Simulation summary

At the r²SCAN level, triclinic CaRuO4 [P-1] shows a maximum local magnetic moment of 0.78 μB, a saturation magnetization of 0.00 T and a magnetic energy difference ΔE = E_other − EFM (lowest-energy other order) of -26 meV per magnetic atom.

At the r²SCAN level, orthorhombic Gd7Ni2Te2 [Imm2] shows a shear modulus of elasticity of 27 GPa and a tensile modulus of 71 GPa.

At the HSE06 level, tetragonal Zn2SiS4 [I-4] shows a magnetic moment of 0.00 μB per atom.

According to r2SCANh, SrTi2O5 [Pnma] has a theoretical minimum direct band gap of 4.40 eV, a theoretical Eg (with SOC) of 4.37 eV, a theoretical density of 4.23 g cm⁻³ and a formation energy ΔEcp relative to the most competing phases of 13 meV per atom.

According to r²SCAN, tetragonal NbMn2Ni9 [P4/mmm] (remark: the magnetic order is undecided) has a maximum local magnetic moment of 3.56 μB, a saturation magnetization of 0.94 T, a magnitude of the spin polarisation P at the Fermi energy of 38 % and a magnetic energy difference ΔE = E_other − EFM (lowest-energy other order) of 3 meV per magnetic atom.

According to r²SCAN, the (11-1) face of monoclinic Zr3SnO8 [P2] has a specific surface energy of 1.39 J m-2.

According to HSE06, orthorhombic TiMoN2 [Pmmn] has an average volume per atom of 9.5 Å³ per atom.

At the r²SCAN level, tetragonal TiNi6Cu [P4/mmm] shows a root-mean-square Fermi speed ⟨v_F²⟩^(1/2) of 2.89 10⁵ m/s, an a-axis plasma frequency of 3.77 eV, a plasma frequency for light polarized along b of 3.77 eV and a plasma frequency ωp along c of 4.14 eV.